Computed values

At the PET-OMat-S (machine-learned potential) level, BaMnPbBi (space group Imm2, no. 44) (remark: doubtful: it relaxed to a cell whose proportions differ from the given one's by over 8%) shows a volume of 33.4 Å3/atom. At the r2SCAN+SOC level, NbWAl6 (space group P4/mmm, no. 123) (under an applied pressure of 16 GPa) shows a volume of 14.0 Å3/atom. At the GGA-PBE level, Ga4AsPSb2 (space group P-4m2, no. 115) ([110]–[001] shear strain: +3.38%) shows a strain energy E_s of 3.796 meV atom⁻¹ and a shear stress of 1.393 GPa. Measurements on C (diamond, 3-layer polytype, Fd-3m) find a Debye temperature of 1860 K (calorimetric, fitted where Cm = half of 3R). Measurements on C (diamond, Fd-3m) find a transverse speed of sound of 12300 m/s. At the Tersoff (force field) level, BC8 carbon shows a v_t (polycrystal) of 10.39 km s⁻¹ and a θ_D from elastic constants of 1929 K. According to SCAN, PtCu (space group P-6m2, no. 187) has a density of states within about 0.2 eV of the Fermi energy of 0.374 states/eV per atom and a mean Fermi speed of 8.052 10⁵ m/s. At the PW91 level, yttrium orthoaluminate (YAlO3) (space group Imma, no. 74) shows an orientationally averaged effective hole mass (harmonic average) of 1.014 m_e. According to SevenNet-l3i5 (machine-learned potential), Te3O4 (space group Pmmm, no. 47) (remark: doubtful: it includes the strain energy of another functional's geometry) has an enthalpy of formation of -0.50 eV atom⁻¹. According to PET-OMat-S (machine-learned potential), V4P2O (space group P-6m2) has a K_0 of 101 GPa. At the HSE06+D3(BJ)-ATM level, In3Ga4AlN8 (space group Pm, no. 6) shows a calculated minimum vertical band gap of 1.702 eV. According to PET-MAD-S 1.6+D3(BJ) (machine-learned potential), Al3PAsSb (space group Cm, no. 8) (remark: without LO-TO splitting) has a highest Γ-point phonon frequency of 414 1/cm. According to r2SCAN meta-GGA, InCu3O2 (space group Pmma, no. 51) (under an applied pressure of 16 GPa) has a density of states within about 0.4 eV of the Fermi energy of 0.150 states/eV per atom. According to GGA-PBEsol, Sr2ZrTiO6 (space group I4/m, no. 87) (remark: without LO-TO splitting) has a highest Γ-point phonon frequency of 807 1/cm.